DFT results

In₂Sc₂LuN₅ (space group #44) / GGA-PBEsol / B0 193 GPa
Ag₂BeGeSe₄ (space group #121) / GGA-PBEsol / B0 62 GPa
SiGeO₄ (space group #20) / PET-OMAD-S (machine-learned potential) / B0 17 GPa
In₃PdCu₂Y₃ (space group #189) / GGA-PBEsol / B0 91 GPa
Ga₂Al₂AsBi₃ (space group #156) / optPBE-vdW / B0 39 GPa
GaAl2BAs4 (space group Pmm2) / GGA-PBEsol / B0 81 GPa
RhZrLiGe (space group #216) / GGA-PBEsol / B0 148 GPa
Ni₆SiAs (space group #123) / HSE / B0 221 GPa
BaYAgSTe2 (space group Cmcm) / GGA-PBEsol / B0 48 GPa
PtNiAs₂ (space group #164) / HSE / B0 155 GPa
TaRhNi2 (space group P4/mmm) / GGA-PBEsol / B0 260 GPa
BaAg2SiS3Se (space group P1) / PET-OMat-S+D3(BJ) (machine-learned potential) / B0 48 GPa